First-principles data

Within r2SCAN, B20 PdAl is found to have a fraction of incident solar radiation absorbed by a flat surface of 43 %, a Q_LSP (−ε′/ε″) at 633 nm of 0.20, a reflectance at 633 nm of 56 %, a visible light transmittance of a film 10 nm thick of 35 %, a polarization contrast in reflectance at 633 nm of 0 points and a second-largest principal plasma energy ħω_p as a fraction of the largest of 1.
RaCdTlH (space group P4/nmm) was studied in rev-vdW-DF2, where its volumetric mass density equals 8.30 g/cc, its E_hull (compound itself excluded from the hull) equals 39 meV/atom and its D(EF) equals 0.49 per eV per atom.
Nb4Tc3Pd (space group Im-3m, #229) was studied in r2SCAN+rVV10, where its ΔHf equals -0.28 eV per atom.
Within G0W0 from r2SCAN (with r2SCAN's spin-orbit coupling added), LaI5 (space group P21212) is found to have a computed direct QP gap (G₀W₀+SOC) of 1.98 eV and a smallest vertical gap minus band gap by single-shot GW including spin-orbit effects of 0.00 eV.
Within DD-r2SCANH, K2Ti(BO3)2 (space group R-3m, #166) is found to have a computed band gap of 5.11 eV.
CsLuSn2O6 (space group Cmcm) (gap: HSE06, wavelength: 589, thickness: 500) was studied in HSE06 (with r2SCAN's spin-orbit coupling added), where its computed electronic band gap Eg with SOC included equals 4.27 eV and its computed Eg^dir − Eg (with SOC) equals 0.16 eV.
Within r2SCAN+D4, HfTe (space group P4/nmm, #129) is found to have a ΔHf of -0.79 eV per atom.
Within r2SCAN+rVV10, KSnCl3 (space group Pnma, #62) is found to have a volumetric mass density of 3.19 g/cc, an E_hull (compound itself excluded from the hull) of 2 meV/atom and a cohesive energy of 3.33 eV per atom.
Within r2SCAN, Mg(ClO2)2 (space group C2, #5) is found to have a net spin moment of 0.00 Bohr magnetons per atom.
HfZrSiI2 (space group P3m1, #156) was studied in r2SCAN+rVV10, for the best-conducting or the mean polarisation, where its lowest plasmon energy ħω_p (highest-conductivity or averaged polarization) equals 1.56 eV.
Within derived from HSE06 and from r2SCAN's bands fitted to HSE06's (with spin-orbit coupling), ordered Hg0.2Zn0.8Te (space group I-4, #82) (temperature: 300, bands: hse06, carriers: electrons, doping: 19) is found to have a computed electronic band gap Eg with SOC included of 1.48 eV.
Within Boltzmann equation in r2SCAN+rVV10, Ca2HgF6 (space group P-3m1, #164) (temperature: 300) is found to have a BTE-calculated mean phonon thermal conductivity κph at 300 K using the r²SCAN functional of 3.55 W m⁻¹ K⁻¹.
Within HSE06+D3, KNaH2 (space group I41/amd) is found to have a computed direct band gap of 4.84 eV, a volumetric mass density of 1.57 g/cc and an E_hull (compound itself excluded from the hull) of 41 meV/atom.
Within r2SCAN+rVV10, CuSe2Br (space group P21/c, #14) is found to have an electron effective mass for density of states calculations of 1.29 mₑ, an electron effective mass in the lightest direction of 0.70 mₑ, a m*e along the heaviest axis of 3.72 mₑ, a CB to CB+1 separation ΔE at the CBM k-point of 0.50 eV, a DOS effective mass md* for holes of 3.14 mₑ and an effective hole mass mh* along the direction of smallest mass of 0.91 mₑ.
BS (space group C2/m, #12) was studied in HSE06, where its computed direct band gap equals 3.73 eV.
Ba3Al2Sn2 (space group Immm, #71) was studied in phonons alone in r2SCAN, at 300 K, where its electron MFP at 300 K from r²SCAN equals 5.8 nm.